* Sc3MoO6 (space group R-3): r2SCAN+U V/N 12.1 Å3/atom